Computed values

monoclinic HfPt2S8Ti (space group No. 10) / HSE06+D3(BJ) / theoretical band gap 1.24 eV